Computed values

SrRhZn (space group P4/nmm), (100) surface, 11.2 Å film | TM (remark: doubtful) | DOS near EF (about ±0.2 eV) 0.533 states/eV per atom
TiNi8(100) slab (space group I4/mmm, tetragonal), 14.9-Å-thick slab | DFT-PBEsol | work function φ 4.8 eV
Y2CuAs2, slab cut parallel to the (11-20) plane, thickness t ≈ 8 Å (ordered-cell indices), Li substitution at the outermost Cu sites | N12 | work function φ 2.8 eV
SrZnO2(11-20) slab (space group R-3m, rhombohedral), 7.6-Å-thick slab | DFT-r2SCAN | ionization potential (IP) 4.8 eV
TiNiAg (space group I4mm, tetragonal) | DFT-PBEsol | cell volume per atom 14 Å³ per atom
PtAgCu2(110) slab (space group P4/mmm, tetragonal), 3.9-Å-thick slab | DFT-HSE06 (remark: doubtful) | work function φ 5.0 eV
Y3CuO6 (space group P-1, triclinic) | DFT-r2SCAN | heat of formation -3.1 eV per atom
pyrite-type PdN2 (space group Pa-3, cubic), Br_{N}, 1 of 32 replaced | DFT-PBEsol | computed highest occupied to lowest unoccupied eigenvalue gap 0.000 eV
Co4Ag4Cu3Ru (space group Cm, monoclinic) | DFT-PBEsol | heat of formation 0.3 eV per atom
Ca2Pt4Al3Si (space group P-4m2, tetragonal), neutral Al_{Pt} (site 1 of 3), cell size N_atoms = 30 | DFT-HSE06 | DOS near EF (about ±0.4 eV) 0.379 states/eV per atom
Sr3ZnIn(001) slab (space group Cmcm, orthorhombic), 8.5-Å-thick slab | DFT-HSE06 | work function φ 3.0 eV
GdSiO (space group C2/m), neutral O interstitial, 24-atom cell | HISS | computed width of the largest electronic gap close to EF 1.302 eV | computed highest occupied to lowest unoccupied eigenvalue gap 1.302 eV | M_tot per cell 0.000 μB | maximum atom-resolved spin moment 6.928 μB
RhAu3Cu4(100) slab (space group C2/m, monoclinic), 10.0-Å-thick slab | r2SCAN+SOC | work function φ 4.9 eV
LaYIrGa, (010) film, about 10 Å thick (on the ordered crystal's own axes), with Al for the outermost Ga | DFT-HSE06 | work function φ 2.9 eV
Te2As2Se, neutral As_{Se} in a sheet, cell size N_atoms = 60 | DFT-PBEsol | work function φ 4.9 eV
cubic BaFeO3 (space group Pm-3m, cubic), Cs_{Ba}, 1 of 8 replaced | DFT (LDA) (remark: doubtful) | DOS near EF (about ±0.4 eV) 0.344 states/eV per atom | degree of spin polarisation around EF -12.74 %